At the PBEsol on r2SCAN geometries level, Rh incorporated on the Ni sublattice (Rh(Ni)) in nickel monoaluminide (NiAl) [Pm3̄m, No. 221] (remark: not checked against measurements) shows a solution energy (against bulk Rh and bulk Ni) of -0.57 eV. At the ωB97X-D3(BJ) level, gaseous ZnEt(vinyl)⁺ (doublet, cation of: ethyl(vinyl)zinc) shows a shortest Zn-C distance (center to ligand) of 1.935 Å, a longest Zn-C distance (center to ligand) of 2.151 Å and a C-Zn-C angle of 179 degrees. At the r2SCAN+rVV10 level, a regular Si-O bond near the interface of HfO2/SiO2 on Si0.75Ge0.25(001) strained to Si (0.5 Å into the amorphous SiO2 from interface 1, the upper (001) face of Si0.75Ge0.25 against SiO2, total charge 0, reaction: Si-O + H2 → Si-H + H-O) (remark: one path at one site in one model; may include a change elsewhere in the stack; not checked against measurements) shows a reverse barrier of 0.85 eV. At the RPBE//rev-vdW-DF2 level, Al(EtCp)I2 adsorbed on Al/Ir-terminated IrAl(110) (remark: the same calculation in rev-vdW-DF2 missed its lab check) shows an adsorption energy (negative if bound) of -1.53 eV and a formation energy (against Al(s), CH4(g), HI(g) and H2(g)) of 4.57 eV. At the optB86b-vdW level, an antiparallel bilayer of CdI2-type ZnCl2 on H-MoTe2 in AbA BaC stacking (sites lettered from the bottom, anions in capitals, strained to a common lattice) (remark: not checked against measurements; sensitive to the choice of valence shells) shows an interlayer spacing between the facing atomic planes of 3.371 Å. According to scalar-relativistic ωB97M-V, a pair of neutral K and Sc atoms in vacuum (lowest electronic state found, relative to the separated-atom limit) (remark: not checked against measurements) has an interaction energy (0.5 Å apart) of 878.5 eV, an interaction energy (0.6 Å apart) of 532.0 eV, an interaction energy (0.7 Å apart) of 333.3 eV, an interaction energy (0.8 Å apart) of 206.2 eV, an interaction energy (0.9 Å apart) of 130.7 eV and an interaction energy (1 Å apart) of 89.15 eV. At the rev-vdW-DF2 level, an ordered monolayer of the carboxylic acid C19H38O2 (R-COOH → RCOO* + H*, R = octadecyl, H* on a surface anion) on clean Cu₂O(111) surface (Γ = 3.23 molecules nm⁻², 1/cell) (remark: this kind of calculation missed its lab check; such changes were mostly too negative; a non-stoichiometric surface may be more stable; protons moved, so the layer isn't quite the equation's product; includes a rearrangement of the surface) shows a change in work function on coating (the step in the vacuum level, with no band bending) of -1.38 eV. At the HSE06 level, an O atom (bonded to 2 Si at 1.62 to 1.64 Å with an angle of 127°; 2.3 Å from the defect's centre; 2.3 Å into the amorphous SiO2 from the interface) at an O vacancy (charge 0; 0.6 Å into the amorphous SiO2 from the interface) in a stack of SiO2 on Si(110) (remark: one small model of the interface) shows an intrinsic-atomic-orbital (IAO) charge of O (ground state) of -0.90 e.